Simulation summary

| Crystal | Symmetry | System | lab value | Functional | Remark | Surface energy [J/m2] |
|---|---|---|---|---|---|---|
| (10$\bar{1}$)-oriented monoclinic Rb$_2$Ta$_2$MoTeO$_{12}$ surface | #5 | - | - | r²SCAN | - | 1.19 |
| (221)-oriented triclinic Ag$_8$CdAl$_6$TcF$_{32}$ surface | #2 | - | - | r²SCAN | - | 0.38 |
| (010)-oriented triclinic Ba$_{24}$HgHf$_5$O$_{36}$ surface | #2 | - | - | r²SCAN | - | 0.76 |
| (201)-oriented monoclinic Li$_3$Ag$_2$AuGa$_4$Al$_2$O$_{12}$ surface | #12 | - | - | r²SCAN | may be polar | 1.14 |
| (10$\bar{1}$3)-oriented trigonal Ti$_9$S$_{28}$ surface | #150 | - | - | r2SCAN+rVV10 | - | 0.22 |
| (113)-oriented orthorhombic Ti$_2$GaGe$_3$ surface | #51 | - | - | r²SCAN | - | 1.33 |
| MnP-type IrSi | Pnma | (010) surface | - | r²SCAN | - | 2.04 |
| (0001)-oriented trigonal TaTeSe surface | #164 | - | - | r2SCAN+rVV10 | - | 0.17 |
| (11$\bar{2}$3)-oriented rhombohedral Sc$_3$WRu$_4$ surface | #166 | - | - | r²SCAN | - | 2.53 |
| (111)-oriented tetragonal Zr$_2$MoMnGe$_2$ surface | #115 | - | - | r²SCAN | - | 1.75 |
| (102)-oriented orthorhombic SbSeBr surface | #62 | - | - | r2SCAN+D4 | - | 0.22 |
| (011)-oriented orthorhombic BaMgO$_2$ surface | #63 | - | - | r²SCAN | - | 0.91 |
| (102)-oriented monoclinic CaAlCrO$_4$ surface | #11 | - | - | r²SCAN | - | 1.38 |
| Pr2ScGaO6 | P21/c | (010) surface | - | r²SCAN | - | 1.35 |
| (010)-oriented orthorhombic ordered HgTe$_{0.25}$S$_{0.75}$ surface | #31 | - | - | r2SCAN+rVV10 | - | 0.27 |
| (110)-oriented baddeleyite TiO$_2$ surface | - | - | TiO2 (rutile, P42/mnm): mean surface energy 2.2 J/m² (calorimetry) | r²SCAN | - | 1.16 |
| (121)-oriented orthorhombic CaLaSiO$_3$N surface | #62 | - | - | r²SCAN | - | 1.04 |
| (10$\bar{1}$1)-oriented rhombohedral Sn$_7$Ge$_{24}$MoTe$_{32}$ surface | #160 | - | - | r2SCAN+rVV10 | - | 0.37 |
| (310)-oriented orthorhombic MnIr$_2$ surface | #63 | - | - | r²SCAN | - | 2.31 |
| (101)-oriented tetragonal MgTiVO$_4$ surface | #91 | - | - | r2SCAN+U | - | 1.65 |
| Sr6P3N | R-3 | (31-42) surface | - | r2SCAN+rVV10 | - | 0.71 |
| (133)-oriented monoclinic Ca$_8$Cd$_7$As$_6$Se$_6$ surface | #8 | - | - | r²SCAN | - | 0.57 |
| Zr24IrO47 | P1 | (001) surface | - | r²SCAN | - | 1.24 |
| (102)-oriented tetragonal ordered Na$_{0.75}$Li$_{0.25}$BaTeF surface | #111 | - | - | r2SCAN+rVV10 | - | 0.57 |
| K2Sc6Se6S3 | P-31m | (2-1-12) surface | - | r²SCAN | - | 0.41 |
| (101)-oriented triclinic Be$_2$Sn$_3$Se$_3$S$_3$Cl$_4$ surface | #2 | - | - | r²SCAN | - | 0.15 |
| KBa2O(AsO4) | I4/mcm | (112) surface | - | r²SCAN | - | 0.57 |
| Li2Ba2AgAsTe2 | P3m1 | (0001) surface | - | r2SCAN+rVV10 | - | 0.49 |
| (001)-oriented monoclinic HfNb$_3$Se$_2$ surface | #8 | - | - | r²SCAN | - | 0.52 |
| (111)-oriented pyrochlore Y$_2$Ti$_2$O$_7$ surface | - | - | - | r²SCAN | may be polar | 1.45 |
| Fe2RuRh3Sn2 | Pn-3m | (110) surface | - | r²SCAN | - | 1.47 |
| (101)-oriented monoclinic Ag$_2$CdSnSe$_2$S$_2$ surface | #4 | - | - | r2SCAN+rVV10 | perhaps lowered by a distortion | 0.54 |